First-principles data

Compound; Symmetry; System; Method; ω at 50% κ_ph accumulation [cm⁻¹]; ω at 90% κ_ph accumulation [cm⁻¹]
ZnInGaO₄; Cmcm, #63; at 600 kelvin; r2SCAN meta-GGA; 74; 199
AlTaO4; I41md; at 600 K; r2SCAN meta-GGA; 77; 269
Ni3P; I-4; at 600 K; r2SCAN meta-GGA; 63; 124
MgGaAlSe₄; I4̄, #82; at 600 kelvin; r²SCAN+rVV10; 40; 94
AgAuTeS₃; P2₁/m, #11; at 300 kelvin; r2SCAN meta-GGA; 26; 77
BaPb2BrF5; P4/nmm; at 300 K; r2SCAN meta-GGA; 36; 155
Na₄UO₅; I4/m, #87; at 300 kelvin; r2SCAN meta-GGA; 53; 311
HgBeTe₂; I4̄2d, #122; at 300 kelvin; r²SCAN+rVV10; 19; 88